Computed values

According to r2SCAN, a random alloy of CuAlS1.786Se0.214 [I-42d] has an enthalpy of mixing of 3.3 meV/atom, a regular-solution interaction parameter of 0.069 eV per shared site, a calculated density of 3.66 g/cc and a relative volume of mixing ΔV_mix/V_Vegard of 0.0 %.
According to r2SCAN, In2TiO5 [Pnma] has a cell volume per atom of 12 Å3/atom.
According to r2SCAN, the (011) surface of Y6Mg5Bi [Immm] (top layer Bi, then Y) has a work function φ of 3.2 eV.
At the r2SCAN with HSE06 band edges level, interstitial H in β-Mg2P2O7 [C2/m] shows a (+1/-1) defect level above the top of the valence band of 4.35 eV and a (+1/-1) defect level below the bottom of the conduction band of 3.15 eV.
According to r2SCAN with HSE06 band edges, a missing O atom in cubic spinel ZnGa2O4 (in the growth limit that most favours this defect) (remark: further charges may be stable) has a defect formation energy E^f for a mid-gap Fermi level of 0.22 eV.
According to r2SCAN+rVV10 with HSE06 band edges, S on Mo's site in MoSeS [P-3m1] (remark: further charges may be stable) has a zero-phonon energy for hole capture at a centre of charge -1 of 0.68 eV, a Franck–Condon relaxation energy on hole trapping by the -1 charge state of 0.05 eV, a vertical emission energy for radiative hole capture by the -1 state of 0.63 eV and a full width at half maximum of the emission band at 300 K for hole capture at charge -1 of 0.12 eV.
According to r2SCAN, the (111) surface of Ni3PtSi2 [P4mm] (top layer Si, then Pt and, on the other side, top layer Si, then Ni) has an average surface energy of 1.60 J m⁻² and a mean tensile surface stress τ (in-plane average) of 3.0 N/m.
According to r2SCAN with HSE06 band edges, Sn-site Sb in ordered BeSnAs1.5P0.5 [C2] (in the growth limit that most favours this defect) has a defect formation energy E^f for a mid-gap Fermi level of 1.16 eV.